With HSE06 on r²SCAN geometries, we obtain for a Ga atom (bonded to 4 O; 3.88 Å from the defect) at interstitial H (charge -1; as a hydroxyl; nearest metals Ga at 2.4 Å, Zn at 2.6 Å, Zn at 2.7 Å, Zn at 3.1 Å and Ga at 3.2 Å) in amorphous Ga-Zn oxide (Ga:Zn = 2:1) (remark: such values missed their lab check; a learned potential made the glass; metals trap two of the electrons) a C_Q(⁷¹Ga) of -7.6 MHz.
Calculations on Ge on Mo's site in 2H-MoTe2 (P63/mmc) (in the growth that favours it most, with chemical potentials relative to the elements of -0.13 eV for Ge and -0.92 eV for Mo) with r²SCAN+rVV10 with HSE06 band edges (remark: not converged with the cell's size; not checked against measurements) yield a defect formation energy of the 0 charge state for E_F at the valence band edge of 2.29 eV and an energy of defect formation with the Fermi level at the gap centre of 2.29 eV.
With B3LYP-D4/C-PCM with no outer waters, we obtain for aqueous [Ce(C2H5O7P2)(H2O)6] (dodecahedral, doublet, ligand bound by 2 phosphoryl O, protonated at alcohol O and phosphoryl O; ligand, in any protonation state: 1-hydroxyethane-1,1-diphosphonate) a shortest bond length from Ce to the ligand's phosphoryl O of 2.346 angstrom, a longest bond length from Ce to the ligand's phosphoryl O of 2.382 angstrom, a min. Ce–water bond length of 2.615 angstrom and a maximum Ce–O distance to coordinated water of 2.643 angstrom.
Calculations on Mo on the Zr site (MoZr) in baddeleyite (zirconia) (charge 0, spin 1, about C1 symmetry, nucleus: Zr with 7 O at 2.05 to 2.28 Å, 3.43 Å from the atom with the most spin) with PBEsol on HSE06 geometries (remark: hardly checked against measurements for such a metal; the isotropic part is numerically unsure by about 3 MHz; the isotropic part lacks core polarization) yield a ⁹¹Zr isotropic hyperfine coupling constant of -5.46 MHz.
Calculations on the surface reaction CH₃CH(CH₃)OH(ads) → CH₃CH(CH₃)O(ads) + H(ads) on Cp-covered Mo(110) (2.3 Cp nm⁻²) (supercell area of 1.75 nm²) with harmonic transition-state theory on rev-vdW-DF2 (remark: this method missed its lab check on clean surfaces' barriers; may be too fast, as any rise to the separated fragments isn't counted) yield a log10(k_f/s⁻¹) at 200 °C of 12.1, a log10(k_f/s⁻¹) at 300 °C of 12.2 and a log10(k_f/s⁻¹) at 400 °C of 12.3.
Calculations on an N vacancy with added OH near the interface of Al2O3 on GaN(0001) (1.5 Å deep in GaN, interface 1, Ga-face (0001) GaN/Al₂O₃) with HISS (remark: one site in one model; the passivant doesn't stay bonded at the defect; the same calculation in HSE06 missed its lab check) yield an ε(+2/0) − E_VBM, GaN of 2.51 eV.
With PBEsol on HSE06 geometries, we obtain for a Nb–Sn defect pair (NbHf–SnHf) in monoclinic hafnium oxide (charge 0, spin 1/2, about C1 symmetry, nucleus: Nb with 7 O at 1.98 to 2.27 Å, part of the defect and with the most spin) (remark: not checked against measurements) a C_Q(⁹³Nb) of 103 MHz.
With ωB97M-V//ωB97X-D3(BJ), we obtain for SnF₄(C₂H₄)⁻(g, loosely bound complex) → SnF₃(C₂H₄)(g) + F⁻(g) (remark: not checked against measurements) a dissociation energy at 0 K of 3.50 eV.
Calculations on the gas-phase ligand exchange SiHBr3 + BH3 → SiH2Br2 + BH2Br with transition-state theory with Eckart tunneling on PBE0-D3(BJ)//ωB97X-D3(BJ) (remark: not checked against measurements) yield a log₁₀[k_∞(100 °C)/(cm³ molec⁻¹ s⁻¹)] of -17.6, a log₁₀[k_∞(200 °C)/(cm³ molec⁻¹ s⁻¹)] of -16.7, a log₁₀[k_∞(300 °C)/(cm³ molec⁻¹ s⁻¹)] of -16.1 and a log₁₀[k_∞(400 °C)/(cm³ molec⁻¹ s⁻¹)] of -15.6.
Calculations on a Ga atom (bonded to 4 O; 3.72 Å from the defect) at interstitial H (charge -1; as a hydroxyl; nearest metals In at 2.4 Å, Ga at 2.5 Å, Ga at 2.7 Å, In at 2.8 Å and In at 2.8 Å) in amorphous In-Ga-Zn oxide (In:Ga:Zn = 1:4:1) with LAK on r²SCAN geometries (remark: such values missed their lab check; a learned potential made the glass; metals trap two of the electrons, and in HSE06 such forms are almost never as stable as charge +1; includes a lasting rearrangement of the glass) yield a C_Q(⁷¹Ga) of -12.3 MHz.
With r²SCAN, we obtain for C on the O site (CO) in cubic indium oxide (spin-polarized, total moment 0 μB at charge state +6 and 1 μB at charge state +5) (remark: it has rearranged away from the named sites; one charge is never the lowest (negative U); an unsure charge correction; from an extrapolated curve; such values missed their lab check) an E(q = +5, R_eq of q = +6) − E(q = +5, R_eq of q = +5) of 0.33 eV and a Huang–Rhys factor on the q = +5 potential energy surface, starting from the q = +6 structure of 12.
Calculations on the reaction HfNF* + H* → HfN* + HF* on Hf/N-terminated HfN(100) with rev-vdW-DF2 (remark: this method missed its lab check; freeing the products takes more than this barrier; a lower minimum lies just before the saddle; only an estimate, as no saddle converged; a reactant or product has no intact minimum) yield an activation barrier with respect to the separately adsorbed reactants of 2.72 eV.
With BEEF-vdW on rescaled rev-vdW-DF2 geometries, we obtain for Zr substituting for one Si atom in the top layer of the Co/Si-terminated CoSi₂(110) surface (remark: the same calculation in rev-vdW-DF2 missed its lab check on pure metals) a substitutional energy of Zr at the Si site (μ_Zr and μ_Si from the pure solids) of -0.26 eV and an energy of segregation from the corresponding site 3.8 Å deep to this site (negative if favorable) of -0.71 eV.
With DD-r²SCAN, we obtain for interstitial B in alpha-quartz SiO2 (P3221) (net spin 1 μB at charge +2 and 0 μB at charge +1, in a metastable form at charge +2) (remark: one charge is never the lowest (negative U)) a (2+/+) thermodynamic transition level above the valence band edge of 2.88 eV and a (2+/+) thermodynamic transition level below the conduction band edge of 7.70 eV.
Calculations on a single Al adatom at a triangular-microfacet step edge (B step) on the (111) face of Rh with transition-state theory on PBEsol (remark: the same calculation in r2SCAN+rVV10 missed its lab check on barriers; the prefactor is assumed, and may be tenfold off) yield a rate constant k(25 °C) per path for descent of the step by the exchange mechanism of 480000 s⁻¹, a rate constant k(100 °C) per path for descent of the step by the exchange mechanism of 1.2e+07 s⁻¹, a rate constant k(250 °C) per path for descent of the step by the exchange mechanism of 4.5e+08 s⁻¹ and a rate constant k(400 °C) per path for descent of the step by the exchange mechanism of 3.4e+09 s⁻¹.
Calculations on a Ga atom (bonded to 4 O at 1.81 to 1.86 Å) in amorphous-phase Ga₂O₃ (quenched sample no. 7, free of defects) with r²SCAN with semicore states (remark: such values missed their lab check; a learned potential made the glass) yield a C_Q(⁷¹Ga) of 17.9 MHz.